Simulation summary

- Rh<sub>3</sub>Si<sub>2</sub> [No. 164], V<sub>Rh</sub> (q = 0) (11-fold site), 30-atom cell: PBEsol mean radial displacement of the defect's first coordination shell (positive outward) -0.058 Å, maximum atomic displacement in the host lattice 0.221 Å
- HfZr3N4 [Pm-3m]: PET-OMat-S (machine-learned potential) average volume per atom 12.0 A^3/atom
- MnNb<sub>2</sub>Si<sub>6</sub> [No. 21], (001) surface, 6.5 Å film: MACE-MPA-0 (machine-learned potential) surface energy σ 1.94 J/m2
- NiMnTe<sub>2</sub> [No. 166], (11-20) surface, 3.8 Å film: PBEsol (remark: doubtful) WF 4.68 eV
- AlIn<sub>2</sub>PAs<sub>2</sub> [No. 8], V<sub>Al</sub> (q = 0), 30-atom cell, from the pure elements: r2SCAN+rVV10 (remark: doubtful) E<sub>form</sub> 4.58 eV
- ordered Ga<sub>0.8</sub>Al<sub>0.2</sub>As [No. 44], V<sub>As</sub> (q = 0) (next to 1 Al and 3 Ga), 30-atom cell, from the pure elements: TPSS (remark: doubtful: it includes the strain energy of another functional's geometry) E<sub>form</sub> 3.30 eV
- ordered W<sub>0.25</sub>Mo<sub>0.75</sub>Se<sub>0.5</sub>Te<sub>1.5</sub> [No. 156], Sc<sub>W</sub>, 1 in 4: PET-OMat-S (machine-learned potential) (remark: doubtful: it includes the strain energy of another functional's geometry) energy of substitution -1.18 eV
- LiCl [Immm], neutral Cl interstitial, under +1.5% of biaxial strain in the (110) plane, 54-atom cell, Cl-rich: MS2 (remark: doubtful: it includes the strain energy of another functional's geometry) E<sub>form</sub> 2.77 eV
- In3GaAl2P6 [P-4m2]: PBE unit-cell parameter a 4.044 Å, c lattice constant 17.23 Å
- beta-bismuth tetratitanate: PBE unit-cell parameter a 14.93 Å, b 3.791 Å, c lattice constant 10.32 Å
- In<sub>2</sub>Cu<sub>3</sub>ScO<sub>6</sub> [No. 12], (010) surface, 9.8 Å film: PBEsol CBM depth below vacuum 3.75 eV
- PtPdSTe [No. 160], two-dimensional structure, 4 layers: r2SCAN calculated band gap 0.00 eV
- LiSbBr<sub>4</sub> [No. 166], V<sub>Br</sub> (q = 0) (next to 3 Li), 24-atom cell: PBEsol+D3(BJ) (remark: doubtful: the moment doesn't fit the electron count, so bands are partly filled on this k-mesh) calculated largest spacing between adjacent energy levels near the Fermi level 0.975 eV, calculated E<sub>gap</sub> (HOMO-LUMO) 0.000 eV
- CdPt<sub>2</sub>Sr<sub>2</sub> [No. 71], (100) surface, 9.1 Å film: LDA (remark: doubtful: it includes the strain energy of another functional's geometry) surface energy σ 0.94 J/m2
- PtRhO<sub>4</sub> [No. 47]: MACE-MPA-0 (machine-learned potential) average volume per atom 11.1 A^3/atom
- PbC<sub>2</sub>O<sub>4</sub> (lead oxalate) [No. 2], two-dimensional structure, 2 layers: LDA m<sub>h</sub>* (harmonic average over directions) 1.953 m_0